Simulation summary

Hg0.3125Zn0.6875S0.75Se0.25/MgS on ZnSe(001) by HSE06+SOC → electron barrier from the first layer into the second 1.352 eV, hole barrier from the first layer into the second 1.399 eV, calculated first layer's gap 1.788 eV, calculated second layer's gap 4.539 eV
Ca0.5Ba0.5HfO3–PbZrO3 heterointerface grown on LaInO3(001) by a dielectric-dependent hybrid+SOC (remark: this method failed a lab check: barrier for electrons) → electron barrier from the first layer into the second -1.346 eV
In0.9375Al0.0625As0.5P0.5–In0.4375Ga0.5625As0.5625P0.4375 heterointerface grown on InP(001) by HSE06+SOC → electron barrier from the first layer into the second 0.071 eV, hole barrier from the first layer into the second -0.099 eV, calculated first layer's gap 0.972 eV, calculated second layer's gap 0.944 eV
In0.1875Al0.8125As0.6875Sb0.3125–AlSb0.5As0.5 heterointerface grown on InP(001) by HSE06+SOC → electron barrier from the first layer into the second -0.032 eV, hole barrier from the first layer into the second -0.023 eV, calculated first layer's gap 1.622 eV, calculated second layer's gap 1.566 eV
Ga0.3125In0.6875As–Al0.3125In0.6875As heterointerface grown on InP(001) by HSE06+SOC → electron barrier from the first layer into the second 0.374 eV, hole barrier from the first layer into the second 0.152 eV, calculated first layer's gap 0.477 eV, calculated second layer's gap 1.003 eV
K0.5Na0.5TaO3/BaTiO3 on AgSbO3(001) by a dielectric-dependent hybrid+SOC (remark: this method failed a lab check: barrier for electrons) → electron barrier from the first layer into the second -0.330 eV
Zn0.5625Cd0.4375S0.375Se0.625–Hg0.4375Zn0.5625S0.3125Se0.625Te0.0625 heterointerface grown on InP(110) by HSE06+SOC → electron barrier from the first layer into the second -0.487 eV, hole barrier from the first layer into the second -0.391 eV, calculated first layer's gap 1.833 eV, calculated second layer's gap 0.955 eV
YSc0.5Al0.5O3–KSb0.75Ta0.25O3 heterointerface grown on SrTiO3(001) by a dielectric-dependent hybrid+SOC (remark: this method failed a lab check: barrier for electrons) → electron barrier from the first layer into the second -3.829 eV
GaP–Al0.9375In0.0625P heterointerface grown on GaP(110) by HSE06+SOC → electron barrier from the first layer into the second -0.588 eV, hole barrier from the first layer into the second 0.478 eV, calculated first layer's gap 2.218 eV, calculated second layer's gap 2.108 eV
β-Al0.5In0.25Ga1.25O3–β-Ga2O3 heterointerface grown on β-Al1.25In0.25Ga0.5O3(−201) by a dielectric-dependent hybrid+SOC → electron barrier from the first layer into the second -0.249 eV, calculated first layer's gap 5.242 eV, calculated second layer's gap 5.153 eV
In0.25Al0.75As0.6875P0.3125–Al0.9375Ga0.0625As0.8125P0.1875 heterointerface grown on GaAs(001) by HSE06+SOC → electron barrier from the first layer into the second -0.081 eV, hole barrier from the first layer into the second 0.123 eV, calculated first layer's gap 1.915 eV, calculated second layer's gap 1.956 eV
Ge–Ge0.5Si0.5 heterointerface grown on Ge(001) by HSE06+SOC → electron barrier from the first layer into the second -0.338 eV, hole barrier from the first layer into the second 0.290 eV, calculated first layer's gap 0.716 eV, calculated second layer's gap 0.668 eV
Al0.375Ga0.625As0.0625Sb0.9375–Al0.125In0.875As heterointerface grown on InP(001) by HSE06+SOC → electron barrier from the first layer into the second -0.935 eV, hole barrier from the first layer into the second 0.628 eV, calculated first layer's gap 0.907 eV, calculated second layer's gap 0.600 eV
Al0.75Ga0.25As0.4375P0.5625/In0.0625Al0.9375As on GaAs(001) by HSE06+SOC → electron barrier from the first layer into the second 0.157 eV, hole barrier from the first layer into the second -0.114 eV, calculated first layer's gap 1.881 eV, calculated second layer's gap 1.923 eV
In0.4375Al0.5625As0.25Sb0.75–Al0.9375In0.0625Sb heterointerface grown on GaSb(001) by HSE06+SOC → electron barrier from the first layer into the second 0.240 eV, hole barrier from the first layer into the second 0.081 eV, calculated first layer's gap 1.081 eV, calculated second layer's gap 1.402 eV
Hg0.125Mg0.875Se0.0625Te0.9375–Hg0.1875Cd0.8125Se0.25Te0.75 heterointerface grown on CdTe(001) by HSE06+SOC → electron barrier from the first layer into the second -1.039 eV, hole barrier from the first layer into the second -0.471 eV, calculated first layer's gap 2.284 eV, calculated second layer's gap 0.774 eV